Simulation summary

Crystal	Space group	System	Functional	Result
Bi1 In1 O4	P2/c, #13	+3% equibiaxial strain in (001)	r²SCAN	total energy per atom referenced to zero strain 15.99 meV atom⁻¹; average in-plane normal stress (+ tensile, − compressive) 6.203 GPa
La6 Lu1 O2 Sc1	Fm-3m, #225	-1% equibiaxial strain in (001)	HISS+SOC	volume per atom 27.4 Å³ per atom